{"compound": "FrCuCl3", "space_group": "C2/c, no. 15", "system": "Br substituting for Cl (5-fold site), 1 in 18", "method": "DFT-HSE06", "calculated gap between the highest occupied and lowest unoccupied levels [eV]": 2.707, "net magnetic moment of the simulation cell (spin only) [μB]": 6, "maximum local spin moment [μB]": 0.661}
{"compound": "CeRu4Sn6(0 0 1) slab", "space_group": "I-42m, no. 121", "system": "9.7 Å film", "method": "DFT (LDA)", "remark": "doubtful: it includes the strain energy of another functional's geometry", "specific surface energy [J/m^2]": 1.58}
{"compound": "In4Se3S", "space_group": "Pmm2, no. 25", "system": "Si substituting for In (site 4 of 4), 1 in 16", "method": "r²SCAN+D3(BJ)", "cell parameter a [Å]": 3.969, "unit-cell parameter b [Å]": 16.55, "lattice constant c [Å]": 6.950, "average nearest-neighbor distance at the 4-coordinate dopant site [Å]": 2.385, "volume change per atom [%]": -0.942}
{"compound": "HfZrNb2N4(11-20) slab", "space_group": "P3m1, no. 156", "system": "6.1 Å film", "method": "DFT-PBEsol", "electronic DOS in a window of about ±0.2 eV centered on the Fermi energy [states/eV per atom]": 0.651}